Calculated properties

| crystal | space group | case | measured | theory | remark | result |
|---|---|---|---|---|---|---|
| Hf4InC2As | P-6m2 | - | - | SCAN+rVV10 | - | DOS near E_F (about ±0.4 eV) 0.364 states/eV per atom |
| KNaZnSe2 | - | (001) film, about 8 Å thick (on the ordered crystal's own axes) | - | PBEsol | - | computed E_g^dir 1.922 eV |
| ZnCd₇S₆Se₂ | P3m1, trigonal | neutral vacancy on the S sublattice (site 6 of 6), 48-atom cell | - | PBEsol | - | computed largest energy gap near the Fermi level 0.839 eV; computed HOMO-LUMO gap 0.839 eV |
| SnRh₂Y | I4/mmm, tetragonal | - | - | PBEsol | - | elastic tensor component C13 135.4 GPa; elastic tensor component C33 197.1 GPa; elastic tensor component C44 68.73 GPa; ν (Hill average) 0.339; polycrystalline P-wave velocity 4.838 km s⁻¹; polycrystalline transverse sound velocity 2.390 km s⁻¹ |
| Sc₄Sb₃S | Cmmm, orthorhombic | - | - | PBEsol | - | E_f -1.19 eV atom⁻¹ |
| SnNiMn(110) surface | F4̄3m, cubic | 8.2 Å film | - | HSE06 | doubtful | spin polarisation near the Fermi level 5.66 % |
| Hf13Re2Te10 | P1 | close pair | - | r2SCAN+rVV10 | - | shortest Re···Re pair distance d_min 2.630 Å |
| Ti2MnRh2CoAl2 | P-4m2 | - | - | HISS | doubtful: the average over energy may be far from the value at the Fermi level itself, and can even change the other way | DOS near E_F (about ±0.4 eV) 0.036 states/eV per atom |
| Al₂Se₃ (aluminium selenide) | Imm2, orthorhombic | (110) slab, 18.1 Å film | bulk Al2Se3 (α): band gap 3.1 eV | HSE03 | - | computed band gap 2.77 eV |
| In₃Ca₉O₂ | P3̄m1, trigonal | Sn at the In position (site 2 of 2), 1 in 6 | - | PBEsol | - | energy of substitution -1.02 eV |
| CuAg₆ | I4/mmm, tetragonal | neutral vacancy on the Ag sublattice (site 2 of 3), 35-atom cell, Cu-rich | - | LDA | doubtful: it includes the strain energy of another functional's geometry | ΔE_f 1.55 eV |
| Ga₄CoRu₂Sc | R3̄m, rhombohedral | Ir at the Co position, 1 in 4 | - | PBEsol | - | energy of substitution -0.27 eV |
| CaIr2B2 | - | (010) film, about 9 Å thick, with Mg for the outermost Ca | - | EV93 | - | DOS near E_F (about ±0.2 eV) 0.360 states/eV per atom |
| ZrPtGa | P-62m | - | - | HSE06 | - | DOS near E_F (about ±0.4 eV) 0.191 states/eV per atom |
| PdIrSi₂(010) surface | P2₁/m, monoclinic | 3.5 Å film | - | HSE06 | doubtful: it includes the strain energy of another functional's geometry | surface energy per unit area 1.81 J/m² |
| LaRh6Sn4 | P-6m2 | Pb substituting for Sn (9-fold site), 1 in 12 | - | PBEsol | - | DOS near E_F (about ±0.4 eV) 0.503 states/eV per atom |
| BiAg₃Te₄(010) surface | Pmn2₁, orthorhombic | 15.5 Å film | - | r2SCAN | - | surface energy per unit area 0.20 J/m² |
| tetragonal AIS | - | Si at the In position, 1 in 8 | - | r2SCAN+D3(BJ) | - | energy of substitution 1.29 eV |
| Zr2NiS4 | Cm | (010) surface, 9.1 Å film | - | PBEsol | - | electron affinity 4.50 eV |
| Ga₃Ti₅(101) surface | I4/mcm, tetragonal | 6.6 Å film | - | r2SCAN | - | surface energy per unit area 1.93 J/m² |
| RhGa4 | P-421c | - | - | PET-OMat-S (machine-learned potential) | - | E_f -0.28 eV atom⁻¹ |
| HgCr2Se4 | Fd-3m | neutral Se vacancy, 28-atom cell | - | r2SCAN | - | DOS near E_F (about ±0.4 eV) 0.087 states/eV per atom; spin polarisation near the Fermi level 88.10 %; total magnetic moment per cell 24 μ_B; maximum local spin moment 3.129 μ_B |
| YSeF | P4/nmm | neutral Y vacancy, 24-atom cell, from the pure elements | - | PBEsol | doubtful | ΔE_f 7.52 eV |
| Ba2Pd6AuB | R-3m | neutral B vacancy, 40-atom cell, from the pure elements | - | HSE06 | doubtful: it includes the strain energy of another functional's geometry | ΔE_f 1.61 eV |